formula; space group; functional; formation enthalpy [eV/atom]
Be2Al3PN6; P31m; DFT-r2SCAN; -1.3
NaLiCa2Mn2V4(PO4)6; P1; r2SCAN+U; -2.6
Nb2Mn2FeAl; Cmcm; DFT-r2SCAN; -0.2
CaMg3Si4O12; P2/c; DFT-r2SCAN; -3.1
GaTaO4; C2/m; DFT-HSE06; -2.5
Zr2Cu2GeSi; Cmcm; DFT-r2SCAN; -0.7
InGa2Al3As6; C222; DFT-r2SCAN; -0.5
CaIn2P2; P-6m2; HSE06+D3; -0.7
Na4CaMgPd4; Cmmm; DFT-r2SCAN; -0.3
Ag2Au4Ga3Al3O12; C2/m; DFT-HSE06; -1.6
Ag7CuAl7BTe16; P2; HSEsol; -0.3
Ge2TaMoN5; P-6m2; DFT-r2SCAN; -0.5
Cu6AgAu5; C2/m; DFT-r2SCAN; 0.0
Cu6InO8; Fm-3m; DFT-r2SCAN; -0.9
CsLa2YTe4; R-3m; r2SCAN+rVV10; -1.7
Na2Ni2Mo3O12; P-1; r2SCAN+U; -1.9
Zr2TiN3; Immm; DFT-r2SCAN; -1.9
Cs6SbTe5O11F7; P-1; r2SCAN+rVV10; -2.0
CdIn4As4Se; R3m; r2SCAN+rVV10; -0.4
Sr3La8Al16Th5O48; I-42m; DFT-r2SCAN; -3.5
K2BiPaO6; P23; DFT-r2SCAN; -2.3
Sc2HfN; P3m1; DFT-r2SCAN; -1.1
In7Ga8SbP16; I-42m; r2SCANh; -0.4
RbZrTi4NbSi10As2; Imm2; DFT-r2SCAN; -0.6
La12Ru36Si23B; P-6m2; DFT-r2SCAN; -0.7
Li6Nb5SbF36; P3; r2SCAN+rVV10; -3.3
MgHfSe3; P6322; DFT-r2SCAN; -1.4
NbRuAu; Pmma; DFT-r2SCAN; -0.2
Mg5InTe6; R-3m; DFT-r2SCAN; -0.9
Ba2La2Bi3; P213; r2SCAN+rVV10; -1.1
Sn6SiO8; F-43m; DFT-r2SCAN; -1.7
Sc2ZrN3; P-3m1; DFT-r2SCAN; -2.1